DFT results

* ZrInAgTe4 (C2, #5): r2SCAN+rVV10 ρ 6.05 g/cm³, signed distance to the hull of all other phases (positive above) 144 meV atom⁻¹, E_coh per atom 3.61 eV/atom, DOS at the Fermi level 0.05 per eV per atom